crystal & symmetry & method & result \\
\hline
Na3VF8 (sodium vanadium fluoride) & Cmcm & PBE+U & cell length a 7.295 angstrom; lattice constant b 15.07 angstrom; c 6.681 angstrom \\
La3Pb & Pm-3m & DFT (r2SCAN) & electronic density of states near the Fermi level (within about 0.2 eV) 1.416 states/eV per atom; Hill-averaged shear modulus GH 20.97 GPa; polycrystalline Young's modulus (Hill) 54.00 GPa; elastic constant C11 62.93 GPa; elastic constant C12 32.14 GPa; elastic constant C44 25.79 GPa \\